Simulation summary

Compound, Space group, Method, States at the Fermi level [per eV per atom]
Fe3Hf2Sn, P63/mmc, r²SCAN, 0.50